Calculated properties

## halite-type Al$_{0.75}$Sc$_{0.25}$N with indium replacing 16.7% of the host cations, stress-free, one quasi-random Al28Sc12In8N48 cell
r²SCAN results
remark: not checked against measurements
lattice constant a: 4.291 Å

## Al3 Ru2 [No. 139]
PBEsol results
lattice constant a: 3.0726 Å
lattice constant c: 14.2563 Å

## wurtzite GaN with Mg on 8.33% of the cation sites and Zr on 8.33% of the cation sites, stress-free, one quasi-random Ga40Mg4Zr4N48 cell
LDA results
remark: not checked against measurements
lattice constant a: 3.207 Å
lattice constant c: 5.155 Å

## (Ca, O)-codoped Al$_{0.67}$Sc$_{0.33}$N in the layered hexagonal structure (buckling fixed at zero, 8.33% cation and 8.33% anion substitution, respectively), stress-free, one quasi-random Al28Sc16Ca4N44O4 cell
LDA results
remark: not checked against measurements
lattice constant a: 3.449 Å
lattice constant c: 4.310 Å